First-principles data

At the RPBE//rev-vdW-DF2 level, CH3CH2OH(ads) → CH3CHOH(ads) + H(ads) on Ir(111) with 1.9 nm⁻² of preadsorbed hexafluoroacetylacetonate (1.61 nm² cell, hfac: hexafluoroacetylacetonate) (remark: the barrier may be too high, as the path starts above the reactants' lowest state; any barrier to entering the layer is left out) shows an E_TS relative to the gas-phase reactant of 1.18 eV.
At the RPBE//rev-vdW-DF2 level, SiF3CH3(a) → SiF2CH3(a) + F(a) on CoSi2(110)-Co/Si shows an E_TS relative to the gas-phase reactant of 1.52 eV.
According to rev-vdW-DF2, CH3CH2I* → CH2CH2I* + H* on Ru(0001) already carrying 4.9 × 10¹⁴ C2H5/cm² (1.02 nm² cell) (remark: this method missed its lab check on clean surfaces' barriers; the layer has a lower arrangement that the search missed; the barrier may be too high, as the path starts above the reactants' lowest state; the search may have missed a lower arrangement of the layer; any barrier to entering the layer is left out) has an E_TS relative to the gas-phase reactant of 0.27 eV.
At the RPBE//rev-vdW-DF2 level, the dissociation step *(CH3)2NNH2 → *N(CH3)2 + *NH2 on F/Rh(111) with 9.9 F atoms per nm² already on the surface (1.01 nm² cell) (remark: the barrier may be too high, as the path starts above the reactants' lowest state; any barrier to entering the layer is left out) shows an E_TS relative to the gas-phase reactant of -0.12 eV.
At the optB88-vdW//rev-vdW-DF2 level, the reaction SiHCl3* → SiHCl2* + Cl* on Si-terminated tetragonal MoSi2(112) precovered with 6.5 Br per nm² (1.24 nm² cell) (remark: the same calculation in rev-vdW-DF2 missed its lab check on clean surfaces' barriers; the layer has a lower arrangement that the search missed; the barrier may be too high, as the path starts above the reactants' lowest state; the surface itself rearranges; counts from the reactant's rearranged layer; the top may be too high, as its layer is in a higher form than the reactant's) shows an E_TS relative to the gas-phase reactant of 1.87 eV.
At the r²SCAN+rVV10//rev-vdW-DF2 level, the reaction HI* → H* + I* on Mo(110) precovered with 6.2 Br per nm² (1.12 nm² cell) (remark: the same calculation in rev-vdW-DF2 missed its lab check on clean surfaces' barriers; any barrier to entering the layer is left out; the saddle is mainly another motion than the bond's breaking) shows an E_TS relative to the gas-phase reactant of -0.57 eV.
According to RPBE//rev-vdW-DF2, the reaction Al(C2H5)2(acac)* → Al(C2H5)(acac)* + C2H5* on Al/Ru-terminated RuAl(110) (acac: acetylacetonate) has an E_TS relative to the gas-phase reactant of 0.26 eV.
At the r²SCAN+rVV10//rev-vdW-DF2 level, the reaction Ni(dmap)2* → Ni(dmap)* + dmap* on Al/Ni-terminated NiAl(110) precovered with 11.0 H per nm² (1.64 nm² cell, dmap: 1-dimethylamino-2-propoxide) (remark: the same calculation in rev-vdW-DF2 missed its lab check on clean surfaces' barriers; the barrier may be far too high, as the path may not begin at the reactant's lowest pose; the saddle has no imaginary mode on a rigid slab; the surface itself rearranges; a lower path may have been missed; any barrier to entering the layer is left out; DFT didn't follow the whole path) shows an E_TS relative to the gas-phase reactant of -1.10 eV.
According to RPBE//rev-vdW-DF2, H loss from Si2H6* to give SiH3SiH2* and H* on the Si-terminated (112) facet of tetragonal-phase WSi2 already carrying 8.0 Cl adatoms per nm² (1.24 nm² cell) (remark: the layer has a lower arrangement that the search missed; the saddle has no imaginary mode on a rigid slab; the surface itself rearranges; may include a further rebuilding of the surface; any barrier to entering the layer is left out) has an E_TS relative to the gas-phase reactant of 1.74 eV.
According to RPBE//rev-vdW-DF2, the reaction Si2H6* → 2 SiH3* on Ni/Si-terminated NiSi(111) precovered with 2.6 PF3 per nm² (1.16 nm² cell) (remark: the surface itself rearranges; the layer rearranges into a higher form than its reference, and a lower one may exist; any barrier to entering the layer is left out) has an E_TS relative to the gas-phase reactant of 1.52 eV.
At the optB88-vdW//rev-vdW-DF2 level, the reaction Al(C2H5)3* → Al(C2H5)2* + C2H5* on Al/Ir-terminated IrAl(110) precovered with 3.9 C2H5 per nm² (1.02 nm² cell) (remark: the same calculation in rev-vdW-DF2 missed its lab check on clean surfaces' barriers) shows an E_TS relative to the gas-phase reactant of -0.92 eV.
According to r²SCAN+rVV10//rev-vdW-DF2, the surface reaction TiBr4(ad) → TiBr3(ad) + Br(ad) on the Si termination of C54-TiSi2(111) in the presence of 5.9 preadsorbed I atoms per nm² (1.36 nm² cell) (remark: the same calculation in rev-vdW-DF2 missed its lab check on clean surfaces' barriers; the layer has a lower arrangement that the search missed; the layer rearranges into a higher form than its reference, and a lower one may exist; any barrier to entering the layer is left out; only an estimate, as no saddle converged) has an E_TS relative to the gas-phase reactant of -0.20 eV.
According to RPBE//rev-vdW-DF2, the surface reaction Ni(CH2CHCH2)2* → Ni(CH2CHCH2)(CH2CCH2)* + H* on nickel-terminated δ-Ni2Si(100) (axes b < a < c) precovered with 13.4 silicon atoms/nm² (1.05 nm² cell) (remark: the barrier may be far too high, as the path may not begin at the reactant's lowest pose; the surface itself rearranges; DFT didn't follow the whole path) has an E_TS relative to the gas-phase reactant of 0.25 eV.
According to optB88-vdW//rev-vdW-DF2, SiH3CH3* → CH3* + SiH3* on TaSi2(10-12) with Si termination and a CH3O precoverage of 7.9 per nm² (1.53 nm² cell) (remark: the same calculation in rev-vdW-DF2 missed its lab check on clean surfaces' barriers; the layer has a lower arrangement that the search missed; the barrier may be too high, as the path starts above the reactants' lowest state; the surface itself rearranges; counts from the reactant's rearranged layer; the top may be too high, as its layer is in a higher form than the reactant's; the search may have missed a lower arrangement of the layer; may include a further rebuilding of the surface) has an E_TS relative to the gas-phase reactant of 3.39 eV.